MgHg<sub>2</sub>S<sub>3</sub> (Cc, no. 9)
functional: PBEsol
hole mass (harmonic mean over directions): 0.248 m_e
shear modulus (Hill average): 16.32 GPa
Young's modulus (Hill average): 44.81 GPa
Poisson's ratio (Hill average): 0.373
longitudinal speed of sound in a polycrystal: 3.686 km/s

Mg<sub>3</sub>CdO<sub>4</sub> (C2/m, no. 12)
functional: PBEsol
hole mass (harmonic mean over directions): 1.194 m_e
shear modulus (Hill average): 90.42 GPa
Young's modulus (Hill average): 226.1 GPa
Poisson's ratio (Hill average): 0.250
longitudinal speed of sound in a polycrystal: 7.360 km/s

CuCoS<sub>2</sub> (P2<sub>1</sub>/m, no. 11)
functional: r2SCAN+rVV10
hole mass (harmonic mean over directions): 1.038 m_e

ScCu<sub>2</sub>GaO<sub>4</sub> (P-3m1, no. 164)
functional: PBEsol
remark: doubtful
hole mass (harmonic mean over directions): 1.041 m_e

Si3Ge7 (R3m)
functional: MS-PBEl
hole mass (harmonic mean over directions): 0.112 m_e

CsYSeTe (R3m, no. 160)
functional: MS-B86bl
hole mass (harmonic mean over directions): 0.450 m_e

ScInZn<sub>2</sub>Rh<sub>2</sub>O<sub>8</sub> (C2/m, no. 12)
functional: AM05
hole mass (harmonic mean over directions): 1.766 m_e

ZrSn<sub>2</sub>S<sub>5</sub>Se (P3m1, no. 156)
functional: LDA
hole mass (harmonic mean over directions): 0.563 m_e
shear modulus (Hill average): 25.93 GPa
Young's modulus (Hill average): 64.59 GPa
elastic constant C11: 140.6 GPa
elastic constant C12: 34.07 GPa

GeSi<sub>4</sub>C<sub>5</sub> (Imm2, no. 44)
functional: GFN1-xTB (tight binding)
remark: doubtful
hole mass (harmonic mean over directions): 0.703 m_e

Mg<sub>2</sub>Si<sub>2</sub>GeO<sub>8</sub> (C2, no. 5)
functional: r2SCAN
hole mass (harmonic mean over directions): 2.842 m_e

Sc2SSeTe (P21/m)
functional: r2SCAN+D3(BJ)
hole mass (harmonic mean over directions): 0.386 m_e

YInBr<sub>6</sub> (C2, no. 5)
functional: r2SCAN+D3(BJ)
hole mass (harmonic mean over directions): 1.538 m_e
highest zone-centre vibration of the computed cell: 214.4 cm⁻¹
energy of mixing from InBr3 and YBr3 in the C2/m structure: 12.41 meV/atom